Calculated properties

Compound	Case	Functional	Remark	log10 uptake rate on W(110) minus log10 uptake rate on Si$_3$N$_4$ at 150 °C	log10 uptake rate on W(110) minus log10 uptake rate on Si$_3$N$_4$ at 250 °C	log10 uptake rate on W(110) minus log10 uptake rate on Si$_3$N$_4$ at 350 °C
clean W(110) vs. a-Si$_3$N$_4$ bearing 4.3 NH$_2$/nm² and 4.3 NH/nm²	initial uptake of HfCl4 after the inhibitor diethyl disulfide (100 Pa; a layer with a one-molecule gap in each cell wherever it stays), precursor at 10 Pa	transition-state theory on rev-vdW-DF2//r2SCAN+rVV10 (no better than guessing on published processes)	this method missed its lab check on sticking probabilities; first steps on ideal surfaces, not a film's selectivity; one patch of a glass that a learned potential made; the slab has a lower form; this approach missed its lab check on selectivity; uptake on Si3N4 may be too high; uptake on W(110) is rough	-0.7	-1.3	-1.9